Crystal & Space group & Case & Method & Result \\
\hline
rhombohedral Ca2Si3C & R32 & uniaxial strain ∥ [1-100]: -1.2% & GGA-PBE & density of states within about 0.4 eV of the Fermi level 0.292 states/eV per atom; energy relative to the unstrained cell 0.698 meV/atom; uniaxial stress, positive in tension -1.034 GPa \\
hexagonal CsW3O9 (cesium tungsten oxide) & P6/mmm & uniaxial strain ∥ [0001]: -0.5% & GGA-PBEsol & density of states within about 0.4 eV of the Fermi level 0.121 states/eV per atom; energy relative to the unstrained cell 0.708 meV/atom; uniaxial stress, positive in tension -2.888 GPa \\
ZrVP & Pnma & -1.5% biaxial strain in the (100) plane & GGA-PBEsol & density of states within about 0.4 eV of the Fermi level 0.493 states/eV per atom; energy relative to the unstrained cell 7.925 meV/atom; mean in-plane stress, positive in tension -5.416 GPa \\
triclinic TaNb2WO8 (tantalum niobium tungsten oxide) & P-1 & - & GGA-PBEsol & density of states within about 0.4 eV of the Fermi level 0.446 states/eV per atom \\
trigonal MgCd3Cu2O6 (magnesium cadmium copper oxide) & P3m1 & - & r²SCAN & density of states within about 0.4 eV of the Fermi level 0.273 states/eV per atom \\
monoclinic HfTa2N3 (hafnium tantalum nitride) & P2/m & - & GGA-PBE & density of states within about 0.4 eV of the Fermi level 0.366 states/eV per atom \\
trigonal Pt3Pd5Si4 (platinum palladium silicide) & P3m1 & - & GGA-PBEsol & density of states within about 0.4 eV of the Fermi level 0.270 states/eV per atom \\
trigonal Ti3NbAl2C2 (titanium niobium aluminum carbide) & P3m1 & - & GGA-PBEsol & density of states within about 0.4 eV of the Fermi level 0.362 states/eV per atom \\
orthorhombic IrPtO4 (iridium platinum oxide) & Pmmm & (001) biaxial strain, ε_∥ = -1.5%, ε_⊥ = 0 & GGA-PBE & density of states within about 0.4 eV of the Fermi level 0.478 states/eV per atom; energy relative to the unstrained cell 11.19 meV/atom; mean in-plane stress, positive in tension -10.77 GPa \\
orthorhombic PtNi2GeSi2 & Pmm2 & at a pressure of 4 GPa & r2SCAN+SOC & density of states within about 0.4 eV of the Fermi level 0.246 states/eV per atom \\
triclinic Pt2SeTe3 & P1 & - & WC & density of states within about 0.4 eV of the Fermi level 0.349 states/eV per atom \\
tetragonal Pt-Ag-Cu compound Pt3Ag2Cu7 & P-4m2 & - & WC & density of states within about 0.4 eV of the Fermi level 0.404 states/eV per atom \\